First-principles data

Nb₄Mo(101) surface (space group I4/m, tetragonal), 8.8 Å film
functional: r²SCAN
electron work function: 3.57 eV

NiAuSn₆(112̄0) surface (space group R3̄, rhombohedral), 12.7 Å film
functional: HSE06
electron work function: 4.28 eV

RhPd₂In₆(112̄0) surface (space group P3̄m1, trigonal), 6.7 Å film
functional: HSE06
electron work function: 4.27 eV

RuNi2Cu (space group P-6m2), (11-20) surface, 3.8 Å film
functional: PBEsol+SOC
electron work function: 4.61 eV